Calculated properties

r²SCAN run on Zr2VGe6 [C222] finished: Debye temperature from elastic wave velocities = 456.5 K
r²SCAN run on In2Al4As5Sb [P3m1] finished: Debye temperature from elastic wave velocities = 316.7 K
r²SCAN run on LaHfPO6 [P312], at the lattice parameters of LaHfSbO6 finished: Debye temperature from elastic wave velocities = 377.3 K
PBEsol run on AgCdAsS4 [I-4] finished: Debye temperature from elastic wave velocities = 194.3 K
PBEsol run on MgNbCo2 [Fm-3m] finished: Debye temperature from elastic wave velocities = 453.0 K
r²SCAN run on Ir4Zn3In3 [P2/m] finished: Debye temperature from elastic wave velocities = 247.4 K
PBEsol run on Nb2Al [I4/mmm], at the lattice parameters of Nb2In finished: Debye temperature from elastic wave velocities = 318.5 K
PET-MAD-S 1.6 (machine-learned potential) run on Ga6AlSb3As4 [Imm2] finished: Debye temperature from elastic wave velocities = 297.5 K